Calculated properties

Calculations on a Zn atom (bonded to 4 O; 3.96 Å from the defect) at an O vacancy holding one H (charge +1; as H on metal; the missing O was bonded to 2 Ga and 1 Zn; nearest metals Ga at 1.7 Å, Ga at 1.8 Å, Zn at 3.4 Å, Ga at 3.9 Å and In at 3.9 Å) in underdense amorphous InGaZnO$_4$ of density 5.24 g/cm³ with LAK on r²SCAN geometries (remark: such values missed their lab check; a learned potential made the glass) yield a QCC C_Q for Zn-67 of 27.9 MHz.
With DFT (r2SCAN), we obtain for a Zn atom (bonded to 5 O at 1.94 to 2.47 Å) in amorphous In-Zn-O with In:Zn = 1:3 (non-defective cell, melt-quench realization 3) (remark: such values missed their lab check; a learned potential made the glass) a QCC C_Q for Zn-67 of -15.4 MHz and a η$_Q$ of 0.06.
With HSE06 on r²SCAN geometries, we obtain for a Zn atom (bonded to 4 O; 2.58 Å from the defect) at interstitial H (charge -1; as a hydroxyl; nearest metals Zn at 2.4 Å, Ga at 2.5 Å, Zn at 2.6 Å, Ga at 2.7 Å and Zn at 2.7 Å) in amorphous In-Ga-Zn oxide (In:Ga:Zn = 1:2:1) (remark: such values missed their lab check; a learned potential made the glass; it may ionize in a larger cell; metals trap two of the electrons, and in HSE06 such forms are almost never as stable as charge +1; the sign means little, as η is near 1) a QCC C_Q for Zn-67 of -23.1 MHz.
With LAK on r²SCAN geometries, we obtain for a Zn atom (bonded to 4 O; 2.40 Å from the defect) at interstitial H (charge +1; as a hydroxyl; nearest metals Zn at 2.4 Å, Zn at 2.6 Å, Zn at 2.9 Å, In at 2.9 Å and In at 3.4 Å) in amorphous In-Ga-Zn-O (In:Ga:Zn = 1:1:2) (remark: such values missed their lab check; a learned potential made the glass) a QCC C_Q for Zn-67 of 23.3 MHz.
Calculations on a Zn atom (bonded to 4 O; 3.16 Å from the defect) at an O vacancy holding one H (charge +1; as H on metal; the missing O was bonded to 1 Ga and 3 Zn; nearest metals Ga at 1.7 Å, Zn at 1.9 Å, Zn at 2.5 Å, Zn at 2.6 Å and Zn at 3.2 Å) in amorphous In-Ga-Zn-O (In:Ga:Zn = 1:1:4) with DFT (r2SCAN) (remark: such values missed their lab check; a learned potential made the glass; includes a lasting rearrangement of the glass) yield a QCC C_Q for Zn-67 of 47.9 MHz and a η$_Q$ of 0.35.
With LAK on r²SCAN geometries, we obtain for a Zn atom (bonded to 3 O; to 4 O without the defect; 2.61 Å from the defect) at an O vacancy holding one H (charge -1; as H on metal; the missing O was bonded to 1 Ga and 3 Zn; nearest metals Ga at 1.8 Å, Zn at 1.9 Å, Zn at 2.2 Å, Zn at 2.6 Å and Zn at 3.3 Å) in amorphous In-Ga-Zn-O (In:Ga:Zn = 1:3:6) (remark: such values missed their lab check; a learned potential made the glass; metals trap two of the electrons, and in HSE06 such forms are almost never as stable as charge +1) a QCC C_Q for Zn-67 of 53.0 MHz.